Q: What does MACE-MPA-0 (machine-learned potential) give for Sn$_4$SeS$_3$Te$_4$ (space group Cm) (remark: doubtful: it includes the strain energy of another functional's geometry)?
A: The mixing enthalpy with respect to P21/m SnSTe and P21/m SnSeTe is 2.884 meV per atom.

Q: What does HSEsol give for S1 Se1 Sn2 Te2 (space group Pm, No. 6) (remark: doubtful: it includes the strain energy of another functional's geometry)?
A: The mixing enthalpy with respect to P21/m SnSTe and P21/m SnSeTe is 1.767 meV per atom.